According to r2SCAN, Sr2Mn2OSe2F2 (space group I4/mmm) (at 300 K) has a phonon frequency below which 50% of the heat is carried of 68 cm^-1 and a phonon frequency below which 90% of the heat is carried of 239 cm^-1.

At the r2SCAN level, B4 Hg1 O7 (space group Pmn2₁, #31) (300 K) shows a lattice thermal conductivity of 7.2 W/(m·K), a κ_L (isotopically pure) of 7.4 W/(m·K), a phonon thermal conductivity for a grain size of 100 nm of 5.9 W/(m·K), a lattice component of thermal diffusivity of 2.7 mm²/s, a constant-volume heat capacity of 2.61 MJ/(m³ K) and a heat-capacity-weighted anharmonic linewidth (% of frequency) of 1.2.

According to r2SCAN, Nb9VO25 (space group I-4) has a largest purely electronic Pockels coefficient r_el of 0.22 pm/V.

At the r2SCAN+U level, MnSc2CrO6 (space group P21/c) (at 600 K) shows a lattice thermal conductivity along the a axis of 4.2 W/(m·K), a κ_L,b of 5.1 W/(m·K) and a κ_lat (c axis) of 3.1 W/(m·K).